{"formula": "Y2MgSe4 spinel", "xc": "PBE0", "calculated VBM–CBM gap [eV]": 2.9}
{"formula": "PbZnSSe", "sg": "P3m1", "xc": "vdW-DF2", "electron effective mass [m0]": 0.40}
{"formula": "Ag2TaNbO6", "sg": "R3", "case": "+4.5% biaxial strain in the (0001) plane, other dimensions held", "xc": "PBE", "hole conductivity effective mass (directional harmonic mean) [m0]": 2.437, "ΔE vs. the undeformed cell [meV per atom]": 42.96, "mean biaxial stress (tension positive) [GPa]": 10.43}
{"formula": "tetragonal AlGa2YN4", "sg": "P-42m", "xc": "revTPSS", "hole conductivity effective mass (directional harmonic mean) [m0]": 1.201}
{"formula": "tetragonal Al2BiLaO6", "sg": "I-42m", "case": "at p = 1.5 GPa", "xc": "HSEsol", "calculated VBM–CBM gap [eV]": 3.6}
{"formula": "Co2GaAl", "sg": "P4/mmm", "case": "+1% uniaxial strain along [110]", "xc": "PBEsol", "lattice constant a [Å]": 2.850, "cell length c [Å]": 5.615, "volumetric mass density [g/cm^3]": 7.815, "average nearest-neighbor distance [Å]": 2.446, "shortest center-to-vertex distance in the Ga coordination polyhedron [Å]": 2.445, "longest Ga–neighbour distance in the first coordination sphere [Å]": 2.461}
{"formula": "orthorhombic NbZr2TiSi4", "sg": "Pmm2", "xc": "PBEsol", "density of electronic states g(E) within roughly 0.2 eV on either side of the Fermi level [states/eV per atom]": 0.568}
{"formula": "tetragonal Cu9NiPt2", "sg": "P4/mmm", "case": "under biaxial strain of -3% in the (110) plane", "xc": "LDA", "remark": "doubtful", "density of electronic states g(E) within roughly 0.4 eV on either side of the Fermi level [states/eV per atom]": 0.428}